Calculated properties

| Formula | Symmetry | Case | Method | Remark | Result |
|---|---|---|---|---|---|
| germanium | #227 | Ge_i at the 30° Shockley partial, Burgers vector 1/6⟨112⟩, line along ⟨110⟩, glide plane (111), core structure: glide set, with its core atoms paired along the line, one defect per 16.1 Å of line | r2SCAN meta-GGA | not checked against measurements | +2/0 charge-state transition energy in the bulk crystal, away from the dislocation, referenced to the bulk valence band edge 0.17 eV |
| HBr adsorbed on Mo(110) with an Br precoverage of 3.6 nm⁻² | - | A = 1.12 nm² | rev-vdW-DF2 | this method missed its lab check on clean surfaces | adsorption energy, with more negative values meaning stronger binding -0.53 eV; adsorption energy difference from the bare surface (positive if weaker) -0.01 eV |
| 5-coordinated surface site of GaF₃ (011̄2) | - | ligand transfer F* + AlCl(CH3)2 → CH3* + AlFCl(CH3), which hands CH3 to a top Ga atom (originally bonded to 5 F), cell area 2.01 nm² | r²SCAN+rVV10 | this method missed its lab check on barriers | reaction barrier with respect to the adsorbed reactant 0.31 eV; TS energy relative to separated reactants -2.03 eV; reverse activation energy from the adsorbed products 0.79 eV; effective activation energy Ea,eff (largest uphill climb from any state to a later one, desorption included) 2.43 eV |
| amorphous Si₃N₄ with 4.3 NH₂ and 4.3 NH per 100 Å² of surface | - | reaction N-H* + Hf(OiPr)4 → N-Hf(OiPr)3* + iPrOH (Hf(OiPr)4 = tetraisopropoxohafnium), supercell area of 2.33 nm² | r²SCAN+rVV10 | one patch of a glass that a learned potential made; the slab has a lower form | QTAIM charge of the reacting N atom at the transition state -1.76 e; QTAIM charge of the reacting H atom at the transition state 0.56 e; QTAIM charge of the reacting Hf atom at the transition state 2.67 e; QTAIM charge of the reacting O atom at the transition state -1.23 e |
| reaction Co(tmeda)Cl2* + Si* → Co(tmeda)Cl* + SiCl* on Co/Si-terminated CoSi(100) | - | tmeda: tetramethylethylenediamine | optB88-vdW//rev-vdW-DF2 | this method puts whole depositions too far uphill | reaction energy for separately adsorbed reactants and products 0.22 eV |
| Ni adatom on freestanding 1H-MoS₂ (monolayer, ε = 4% biaxial tension) with one S vacancy on each side, nearest to each other | - | - | HSE06+rVV10 on r²SCAN+rVV10 geometries | the same calculation in r2SCAN+rVV10 missed its lab check | E_ads at the most favorable site, referenced to the isolated atom, positive for binding 3.70 eV; transition-state energy relative to the isolated atom, for passage through the sheet -3.39 eV; energy of the most strongly bound site measured from the adatom state on the pristine sheet -1.25 eV; saddle-point energy for permeation through the sheet, relative to an adatom on the pristine sheet -0.93 eV |
| monoclinic hafnium(IV) oxide | #14 | defect pair of a substitutional Al impurity at the Hf site and interstitial H (Al_Hf–Hᵢ), charge -1, spin 1/2, about C1 symmetry, nucleus: Hf with 7 O at 2.05 to 2.36 Å and 1 H at 2.56 Å, with the most spin | PBEsol on HSE06 geometries | this charge is never the stable one | net unpaired spin inside the atomic Voronoi polyhedron 0.221 electrons |
| clean copper (111) versus OH-terminated amorphous HfO₂ (6.7 OH/nm²) | - | initial uptake of methoxo(methyl)bis(methylcyclopentadienyl)hafnium after the inhibitor butylphosphonic acid (100 Pa; a layer with a one-molecule gap in each cell wherever it stays), precursor pressure at the surface 10 Pa | transition-state theory on optB88-vdW//r²SCAN+rVV10 (no better than guessing on published processes) | r2SCAN+rVV10 missed its lab check on sticking probabilities; first steps on ideal surfaces, not a film's selectivity; one patch of a glass that a learned potential made; the limits are for a further step that takes 1 s or no time; this approach missed its lab check on selectivity; uptake on Cu(111) may be too low; uptake on HfO2 is rough | lower limit of log_10[R_uptake(Cu(111))/R_uptake(HfO₂)] at 150 °C -25.6; upper limit of the log10 uptake-rate ratio Cu(111)/HfO₂ at 150 °C -24.1 |
| gaseous HfCp(OtBu)3 | - | - | PBE0-D3(BJ) | - | shortest Hf-C distance, centre to ligand 2.533 angstrom; max. Hf-C bond length (central atom to ligand) 2.542 angstrom; R(Hf-O), central atom-ligand 1.919 angstrom; intrinsic atomic orbital (IAO) charge of the central Hf atom 1.46 e; net atomic charge of the central hafnium atom by Bader partitioning 2.57 e |
| amorphous SiO₂ with a free OH coverage of 1.4 per nm² | - | ligand transfer O* + SOCl2 → O-SOCl* + Cl*, which hands Cl to a top Si atom (originally bonded to 4 O), cell area 1.45 nm² | transition-state theory on RPBE//r²SCAN+rVV10 | not checked against measurements; one patch of a glass that a learned potential made; the barrier may be largely the molecule's release from another site; the site is in a strained three-membered ring; the surface is metastable, as it has a lower form | log10 of the gas-surface reaction rate per open site in s⁻¹ at 1 Torr and 150 °C, gas phase as the initial state -22.6; log10 of the gas-surface reaction rate per open site in s⁻¹ at 1 Torr and 250 °C, gas phase as the initial state -18.2; log10 of the gas-surface reaction rate per open site in s⁻¹ at 1 Torr and 350 °C, gas phase as the initial state -15.2 |
| AlN(101̄0) with coadsorbed NH₂ and H, one on each first-layer Al and N atom, respectively | - | N atom (in C3H9AlNO; bonded to 2 H and Al; accepting an H bond from N, donating an H bond to N) of the adsorbed product of the step N-AlMe(OiPr)* + NH3 → N-Al(NH2)(OiPr)* + CH4 (earlier: AlMe2(OiPr) monomer binds at N-H and loses Me as CH4), surface concentration Γ = 1.08 nm⁻² | PBEsol ΔSCF on r²SCAN+rVV10 geometries | not checked against measurements; the product may have lower forms | ΔBE(N 1s) vs. gas-phase NH₃ (reference N bonded to 3 H) -3.68 eV |
| gaseous InCl2(NH3) | - | name: amminedichloroindium | ωB97X-D3(BJ) | - | energy of zero-point vibrations 1.096 eV; harmonic frequency of the softest vibrational mode 84 1/cm; max. harmonic vib. freq. 3626 1/cm |
| adsorption system of GeH₄ on hydroxylated ZrO₂(1̄11) (monoclinic phase), 4.5 bridging OH nm^-2 | - | 0.75 intact molecules per nm² | RPBE-D3//r²SCAN+rVV10 | not checked against measurements | Ead (negative values indicate attraction to the surface) -0.38 eV |
| gas-phase reaction [Ba(OiPr)2]2 → 2 Ba(OiPr)2 | - | - | a collision-limit estimate on PBE0-D3(BJ) | not checked against measurements | common logarithm of an upper bound on the high-pressure-limit rate constant in s⁻¹ at 200 °C -1.0; common logarithm of an upper bound on the high-pressure-limit rate constant in s⁻¹ at 300 °C 3.0; common logarithm of an upper bound on the high-pressure-limit rate constant in s⁻¹ at 400 °C 5.7 |
| 4H-SiC | P63mc | C on Si's site next to interstitial H, in its lowest form at each charge | r2SCAN meta-GGA | its two charges lie on unlike sites or axes; not checked against measurements | (0/-1) charge transition level above the VBM 2.17 eV; pressure derivative of the (0/-1) level position above the valence-band maximum 10 meV/GPa; pressure coefficient of EC − ε(0/-1) -8 meV/GPa |
| gaseous GaS⁺ | - | triplet, cation of: gallium monosulfide | PBE0-D3(BJ)//ωB97X-D3(BJ) | the singlet is spin-contaminated, so the true gap is probably about twice this | S–T gap E_singlet − E_triplet (without ZPVE) 0.32 eV |